First-principles data

compound	symmetry	system	method	remark	result
Mn-Pd compound MnPd	No. 166	-	PBEsol	not the ground state; doubtful	mean carrier speed at the Fermi energy 4.745 10⁵ m/s
YAlO3	R-3	-	LDA	doubtful	electron effective mass 2.00 m₀
Co2ZrTi2	I4/mmm	-	AM05	doubtful: it includes the strain energy of another functional's geometry	formation energy 0.04 eV/atom
cadmium zinc selenide (Cd3ZnSe4)	No. 156	+4.5% uniaxial strain along [11-20]	SCAN	-	hole effective mass (harmonic mean over directions) 0.271 m₀
Sc2BN3	No. 71	-	PBEsol	-	calculated lowest direct bandgap 1.176 eV
Pb4SnS4Te	No. 160	+1.5% uniaxial strain along [010]	HSE03	-	calculated energy band gap 0.37 eV
SrNiSi2O6	No. 15	-	PBE	-	total magnetic moment per atom 0.20 Bohr magnetons per atom
GeVCSn	P3m1	on the lattice of GeTaCSn	PBE	-	total magnetic moment per atom 0.39 Bohr magnetons per atom